When unstrained C (diamond, Fd-3m) is measured, the electronic permittivity is 5.7 (from n squared) and the refractive index is 2.42 (visible light). When unstrained C (graphite, P63/mmc) is measured, the size of the birefringence is 0.5 (single crystal).
Q: What does PBE give for C (#227) ((001)-plane biaxial strain: +3%, cell clamped out of plane)?
A: The average ε∞ is 5.858, the polarization-averaged long-wavelength refractive index is 2.420 and the signed birefringence (nε − nω) is -0.069.

In the lab, GaN (P63mc) shows an electronic permittivity of 5.35 and a refractive index of 2.33 (hexagonal, at 1240 nm, at 1 eV).
Task: estimate the PBE+D3(BJ) result for hexagonal GaN.
Answer: average ε∞ 5.758 and polarization-averaged long-wavelength refractive index 2.400

Task: estimate the PBEsol result for In2Te5 (#87) ([001] axis strained uniaxially by +0.75%) (remark: doubtful).
Answer: average ε∞ 16.16 and polarization-averaged long-wavelength refractive index 4.020

Task: estimate the PW91 result for AlBN2 (#156) ((0001)-plane biaxial strain: -3.6%, cell clamped out of plane).
Answer: average ε∞ 4.865

Task: estimate the PBE result for BiSbSe3 (Cc) (remark: doubtful).
Answer: average ε∞ 13.86 and polarization-averaged long-wavelength refractive index 3.723

Task: estimate the PBE result for YbSe (Fm-3m) (on the lattice of YbS).
Answer: average ε∞ 6.358, polarization-averaged long-wavelength refractive index 2.522 and signed birefringence (nε − nω) 0.000

When unstrained MgO (Fm-3m) is measured, the electronic permittivity is 3 (from n squared) and the refractive index is 1.715 (at 1529.52 nm, 296.45 K).
Q: What does PBE+D3(BJ) give for rock-salt MgO ([111] axis strained uniaxially by -1.6%)?
A: The average ε∞ is 3.143, the polarization-averaged long-wavelength refractive index is 1.773 and the signed birefringence (nε − nω) is -0.009.

Experiment gives RbF (Fm-3m) an electronic permittivity of 1.96 (square of refractive index) and a refractive index of 1.398 (at 589 nm).
Task: estimate the LDA result for RbF (#225).
Answer: average ε∞ 2.229, polarization-averaged long-wavelength refractive index 1.493 and signed birefringence (nε − nω) 0.000

In experiments on BaF2 (Fm-3m), the electronic permittivity is 2.16.
Task: estimate the LDA result for fluorite-type BaF2.
Answer: average ε∞ 2.372

When unstrained GaSe (hexagonal, P63/mmc) is measured, the electronic permittivity is 5.76 (along c). When unstrained GaSe (phase not stated) is measured, the refractive index is 2.94 (at 589 nm).
Q: What does PBE+D3(BJ) give for beta-GaSe (#194) (sheared by +3.38% between the [1-100] and [0001] axes) (remark: doubtful)?
A: The average ε∞ is 7.920 and the polarization-averaged long-wavelength refractive index is 2.814.

Task: estimate the PBE result for Al3BN4 (#215) ((001) in-plane biaxial strain of +2.4%).
Answer: average ε∞ 4.895, polarization-averaged long-wavelength refractive index 2.213 and signed birefringence (nε − nω) 0.001

Task: estimate the PBE result for BaCdF4 (P4/mmm).
Answer: average ε∞ 2.594, polarization-averaged long-wavelength refractive index 1.611 and signed birefringence (nε − nω) 0.003